We ran PBE on the (11-20) face of C2 Nb1 Si1 [R3m] (8.0 Å film) and found that its density of states within about 0.2 eV of the Fermi level is 0.286 states/eV per atom. When Al1 Ga1 In2 O6 [R3] is calculated with PBE (remark: doubtful: it includes the strain energy of another functional's geometry), the energy of mixing from InGaO3 and InAlO3 in the R32 structure is -1.098 meV/atom. When CsRbCl2 [P4/mmm] is calculated with PBEsol, the lattice constant a is 4.760 Å, the lattice constant c is 6.731 Å, the density is 3.150 g/cm³, the mean distance to the nearest neighbour is 3.365 Å and the shortest distance between two atoms is 3.365 Å. We ran PBE on the (100) surface of ScAu2 [I4/mmm] (5.3 Å film) (remark: doubtful: it includes the strain energy of another functional's geometry) and found that its surface energy is 1.79 J/m². We ran PBEsol on cadmium substituting for gallium in a sheet of gallium(II) sulfide (GaS) (1 in 18) (remark: doubtful) and found that its ionization potential is 6.09 eV. When In3 O6 Sc1 [R3] is calculated with LDA, the energy of formation is -2.41 eV per atom. When lead substituting for indium (next to 1 In and 3 Se) in Ga1 In3 Se2 Te2 [P3m1] (1 in 12) is calculated with PBE+D3(BJ) (remark: doubtful: the moment doesn't fit the electron count, so bands are partly filled on this k-mesh), the net spin moment of the cell is 0.555 μB and the largest spin moment on one atom is 0.049 μB. When the (001) surface of karrooite (MgTi2O5) [Cmcm] (10.0 Å film) is calculated with WC, the electron affinity is 3.71 eV.